Crystal  Symmetry  Functional  Result
Ca2Fe2N3  C2/m  Boltzmann equation in r2SCAN  share of the lattice thermal conductivity that is tunnelling between modes at 300 K by the Boltzmann equation in r2SCAN 3.36 %; mean width of the phonons, as a share of their frequency, at 300 K by the Boltzmann equation in r2SCAN 2.13 %
rhombohedral EuCd2I6  R-3m  Boltzmann equation in r2SCAN+rVV10  share of the lattice thermal conductivity that is tunnelling between modes at 300 K by the Boltzmann equation in r2SCAN 11.50 %; mean width of the phonons, as a share of their frequency, at 300 K by the Boltzmann equation in r2SCAN 6.38 %
Sr2Zr7O16  R-3  Boltzmann equation in r2SCAN  share of the lattice thermal conductivity that is tunnelling between modes at 300 K by the Boltzmann equation in r2SCAN 11.93 %; ratio of the best direction's lattice thermal conductivity to the worst's at 300 K by the Boltzmann equation in r2SCAN 1.18; lattice thermal conductivity in r2SCAN at 300 K in the worst direction 5.67 W/(m K); mean width of the phonons, as a share of their frequency, at 300 K by the Boltzmann equation in r2SCAN 2.32 %; mean lattice thermal conductivity at 300 K by the Boltzmann equation in r2SCAN 6.02 W/(m K)
tetragonal ZnBeGe2N4  I-4  Boltzmann equation in r2SCAN  share of the lattice thermal conductivity that is tunnelling between modes at 300 K by the Boltzmann equation in r2SCAN 0.20 %; ratio of the best direction's lattice thermal conductivity to the worst's at 300 K by the Boltzmann equation in r2SCAN 1.22; lattice thermal conductivity in its worst direction at 300 K by the Boltzmann equation in r2SCAN 47.35 W/(m K); mean width of the phonons, as a share of their frequency, at 300 K by the Boltzmann equation in r2SCAN 0.34 %; mean lattice thermal conductivity at 300 K by the Boltzmann equation in r2SCAN 50.80 W/(m K); mean lattice thermal conductivity in r2SCAN at 300 K in grains of 20 nm 7.4 W/(m K)
orthorhombic ordered Sr0.75Ca0.25O  Cmmm  Boltzmann equation in r2SCAN+rVV10  share of the lattice thermal conductivity that is tunnelling between modes at 300 K by the Boltzmann equation in r2SCAN 3.65 %; ratio of the best direction's lattice thermal conductivity to the worst's at 300 K by the Boltzmann equation in r2SCAN 1.16; lattice thermal conductivity in its worst direction at 300 K by the Boltzmann equation in r2SCAN 7.38 W/(m K); mean width of the phonons, as a share of their frequency, in r2SCAN with dispersion forces at 300 K 2.9 %; mean lattice thermal conductivity in r2SCAN with dispersion forces at 300 K 8.07 W/(m K)
BaNb2O6  Pbam  Boltzmann equation in r2SCAN  share of the lattice thermal conductivity that is tunnelling between modes at 300 K by the Boltzmann equation in r2SCAN 15.28 %; ratio of the best direction's lattice thermal conductivity to the worst's at 300 K by the Boltzmann equation in r2SCAN 3.60; lattice thermal conductivity in r2SCAN at 300 K in the worst direction 2.04 W/(m K); mean width of the phonons, as a share of their frequency, at 300 K by the Boltzmann equation in r2SCAN 3.69 %; mean lattice thermal conductivity at 300 K by the Boltzmann equation in r2SCAN 3.91 W/(m K)
rhombohedral ordered ZnTe0.5Se0.5  R3m  Boltzmann equation in r2SCAN+rVV10  share of the lattice thermal conductivity that is tunnelling between modes at 300 K by the Boltzmann equation in r2SCAN 1.00 %; ratio of the best direction's lattice thermal conductivity to the worst's at 300 K by the Boltzmann equation in r2SCAN 1.07; lattice thermal conductivity in its worst direction at 300 K by the Boltzmann equation in r2SCAN 11.51 W/(m K); mean width of the phonons, as a share of their frequency, at 300 K by the Boltzmann equation in r2SCAN 1.10 %; mean lattice thermal conductivity in r2SCAN with dispersion forces at 300 K 12.0 W/(m K)
rhombohedral ZnAlSbTe  R3m  Boltzmann equation in r2SCAN+rVV10  share of the lattice thermal conductivity that is tunnelling between modes at 300 K by the Boltzmann equation in r2SCAN 0.32 %; ratio of the best direction's lattice thermal conductivity to the worst's at 300 K by the Boltzmann equation in r2SCAN 1.11; lattice thermal conductivity in its worst direction at 300 K by the Boltzmann equation in r2SCAN 15.23 W/(m K); mean width of the phonons, as a share of their frequency, at 300 K by the Boltzmann equation in r2SCAN 0.66 %; mean lattice thermal conductivity at 300 K by the Boltzmann equation in r2SCAN 16.34 W/(m K)
cubic Cr4GeS8  F-43m  Boltzmann equation in r2SCAN  share of the lattice thermal conductivity that is tunnelling between modes at 300 K by the Boltzmann equation in r2SCAN 1.46 %; mean width of the phonons, as a share of their frequency, at 300 K by the Boltzmann equation in r2SCAN 0.56 %
cubic MgSc2O4  Fd-3m  Boltzmann equation in r2SCAN  share of the lattice thermal conductivity that is tunnelling between modes at 300 K by the Boltzmann equation in r2SCAN 3.08 %; ratio of the best direction's lattice thermal conductivity to the worst's at 300 K by the Boltzmann equation in r2SCAN 1.00; lattice thermal conductivity in its worst direction at 300 K by the Boltzmann equation in r2SCAN 23.13 W/(m K); mean width of the phonons, as a share of their frequency, at 300 K by the Boltzmann equation in r2SCAN 1.13 %; mean lattice thermal conductivity in r2SCAN at 300 K 23.13 W/(m K)
monoclinic CsK2SnTe3  P21/c  Boltzmann equation in r2SCAN+rVV10  share of the lattice thermal conductivity that is tunnelling between modes at 300 K by the Boltzmann equation in r2SCAN 52.00 %; ratio of the best direction's lattice thermal conductivity to the worst's at 300 K by the Boltzmann equation in r2SCAN 1.27; lattice thermal conductivity in its worst direction at 300 K by the Boltzmann equation in r2SCAN 0.19 W/(m K); mean width of the phonons, as a share of their frequency, at 300 K by the Boltzmann equation in r2SCAN 7.10 %; mean lattice thermal conductivity in r2SCAN with dispersion forces at 300 K 0.22 W/(m K)
rhombohedral perovskite BiAlO3  -  Boltzmann equation in r2SCAN+rVV10  share of the lattice thermal conductivity that is tunnelling between modes at 300 K by the Boltzmann equation in r2SCAN 12.22 %; ratio of the lattice thermal conductivity in r2SCAN with dispersion forces at 300 K in the best direction to that in the worst 1.08; lattice thermal conductivity in r2SCAN with dispersion forces at 300 K in the worst direction 4.91 W/(m K); mean width of the phonons, as a share of their frequency, in r2SCAN with dispersion forces at 300 K 3.6 %; mean lattice thermal conductivity at 300 K by the Boltzmann equation in r2SCAN 5.04 W/(m K)